Calculated properties

1. strontium scandium arsenide (SrScAs) in P4/nmm, No. 129: DFT (r2SCAN) energy of formation -1.06 eV per atom
2. strontium yttrium rhodium antimonide (Sr₂YRh₄Sb₃) in P4̄m2, No. 115, neutral V_Rh center (site 3 of 3), 30-atom cell, from the pure elements: PET-OMat-S (machine-learned potential) defect formation energy 0.93 eV